Simulation summary

| compound | space group | theory | formation energy [eV atom⁻¹] |
|---|---|---|---|
| YNi4Cu | P6/mmm | DFT (r2SCAN) | -0.28 |